indium-doped tetragonal ZrO₂ (space group P42/nmc) with In on 6.25% of its cation sites and compensating vacancies on 1.56% of its O sites, clamped to the polar phase's (111) plane at -2% biaxial strain, in its own lowest orientation, one quasi-random Zr30In2O63 cell
functional: LDA
remark: not checked against measurements
mean optical permittivity: 5.53

H-terminated Si(001)-(2×1) with nonrebonded SB steps, reaction SiH2(g) + H* → SiH3* (insertion in a surface bond) at a surface Si atom at a step's edge, 4.73 nm² cell
functional: r²SCAN+rVV10
remark: a structure isn't fully relaxed
zero-point correction to the adsorption energy before reaction: 0.11 eV
zero-point correction to the reaction energy (from the separated reactants to the product): 0.17 eV

aqueous-phase Si–H bond breaking induced by the H₂F₃⁻ ion in the Si native-oxide model cluster Si(OSiH₃)₃–H, 3 further explicit waters, etchant at 1 mol/L, associative path
functional: LC-ωPBE-D3(BJ)/SMD//B3LYP-D4
remark: this method missed its lab check
Gibbs energy of the reactant complex relative to the separated reactants (25 °C): 38.1 kJ/mol
Gibbs energy of the first transition state relative to the separated reactants (Si-F forms and 2 H transfers, 25 °C): 62.8 kJ/mol
Gibbs energy of the first intermediate relative to the separated reactants (adduct, 25 °C): 46.7 kJ/mol
Gibbs energy of the second transition state relative to the separated reactants (Si-F forms and H transfer, 25 °C): 86.9 kJ/mol
Gibbs energy of the second intermediate relative to the separated reactants (adduct, 25 °C): 60.2 kJ/mol
Gibbs energy of the third transition state relative to the separated reactants (Si-H breaks and 3 H transfers, 25 °C): 87.1 kJ/mol

the gas-phase dissociative electron attachment e⁻ + SnCl4(PMe3) → SnCl3(PMe3) + Cl⁻
functional: r²SCAN-D4//ωB97X-D3(BJ)
remark: not checked against measurements
thermochemical threshold energy at 0 K: -0.26 eV